Simulation summary

Task: estimate the r2SCAN result for MgS₃ [P4̄2₁m].
Answer: computed electronic band gap 2.09 eV

Q: What does HSE06 give for TlAuCl4 [I4/mcm]?
A: The computed electronic band gap is 1.50 eV.

Task: estimate the r2SCAN+U result for FeTiO4 [I41md].
Answer: computed electronic band gap 0.99 eV

Task: estimate the HSE06 result for MgCN₂ [R3̄m].
Answer: computed electronic band gap 5.05 eV

Task: estimate the HSE06 result for In₂BiTe₂ [R3̄m].
Answer: computed electronic band gap 0.25 eV

Q: What does HSE06 give for Mo₂SnPbS₆ [P1]?
A: The computed electronic band gap is 0.61 eV.

Task: estimate the r2SCAN result for MnLuSi [P4/nmm].
Answer: computed electronic band gap 0.00 eV

Q: What does HSE06 give for Lu₃LaO₆ [P2₁/m]?
A: The computed electronic band gap is 4.07 eV.

Q: What does HSE06 give for Lu2Se3 [C2/m]?
A: The computed electronic band gap is 1.31 eV.

Task: estimate the r2SCAN result for Sn₈Ba₃Li₄ [C2/m].
Answer: computed electronic band gap 0.00 eV

Task: estimate the HSEsol result for TlBSe₃ [Cc].
Answer: computed electronic band gap 1.54 eV

Task: estimate the HSE06 result for rocksalt InN [Fm3̄m].
Answer: computed electronic band gap 0.96 eV
Experimentally, InN (wurtzite, P63mc) has a band gap of 0.69 eV (298 K).